Computed values

According to r2SCAN on r2SCAN+rVV10 geometries, an F atom (bonded to Cl; one of 2 alike) of intact adsorbed ClF3 on HfO2 (amorphous, 6.7 surface OH per nm²) (surface coverage 0.84 nm⁻²) (remark: one small patch, and a learned potential made the glass; at best metastable, as a reacted form is lower; less sure, as electrons probably drifted into a level that the hole pulls down) has a Bader charge of F with the core hole (hole charge included) of 0.08 e and an increase in the adsorbate's Bader electron population with the core hole (an overestimate of the charge transfer) of 0.46.

According to r2SCAN on r2SCAN+rVV10 geometries, an F atom (in F3S; bonded to S; F-S 1.59 Å; one of 2 alike) of reacted SF6 (split into F3S (on Si) and 3 × F (on Ti)) on bare C54-phase TiSi2(001) (surface coverage 0.64 nm⁻²) (remark: the thin slab distorts; the surface is metastable, as it has a lower form; other products may be lower) has a net Bader charge of the fluorine atom in the ground state of -0.67 e, a Bader charge of F with the core hole (hole charge included) of -0.01 e and an increase in the adsorbate's Bader electron population with the core hole (an overestimate of the charge transfer) of 0.74.